Calculated properties

r2SCAN run on thorium disulphide (ThS2) (Fm-3m), neutral missing sulfur atom (v_S), 48-atom supercell finished: average outward relaxation of the first-neighbor shell around the defect = 0.026 Å, largest displacement of a host atom = 0.107 Å
r2SCAN+D3(BJ) run on NiPt3Se8 (R-3m) finished: lattice parameter along the a axis = 7.294 Å, c-axis lattice parameter = 16.98 Å
OFR2 run on Ge3SeS2 (Ima2) finished: near-Fermi-level density of states (DOS, window half-width ≈ 0.4 eV) = 0.085 states/eV per atom
PBEsol run on dicobalt boride (Co2B) (I4/mcm), substitutional silicon impurity at the cobalt site (Si_Co), with 25% silicon finished: lattice parameter along the a axis = 5.115 Å, c-axis lattice parameter = 3.911 Å, mean dopant–neighbour distance over the 15 closest atoms = 2.457 Å, ΔV_atom/V_atom = 0.994 %
BEEF-vdW run on half-Heusler CoVGe, substitutional phosphorus impurity at the germanium site (P_Ge), site fraction 1/8 (remark: doubtful: the moment doesn't fit the electron count, so bands are partly filled on this k-mesh) finished: total spin magnetic moment of the cell = 0.719 Bohr magnetons, largest atomic spin magnetic moment = 0.454 Bohr magnetons
r2SCAN run on TiPt4S3Se7 (P3m1), neutral Se vacancy (site 1 of 7), 45-atom cell, from the pure elements (remark: doubtful: it includes the strain energy of another functional's geometry) finished: defect formation energy = 1.68 eV
PET-OMat-S (machine-learned potential) run on Ag6P2TeS7 (Pm) finished: formation enthalpy = -0.16 eV per atom
r2SCAN run on Fe3Zr2Si (P63/mmc), substitutional hafnium impurity at the zirconium site (Hf_Zr), with 25% hafnium finished: near-Fermi-level density of states (DOS, window half-width ≈ 0.4 eV) = 0.431 states/eV per atom, spin polarization near the Fermi level = 8.02 %, total spin magnetic moment of the cell = 8.465 Bohr magnetons, largest atomic spin magnetic moment = 2.011 Bohr magnetons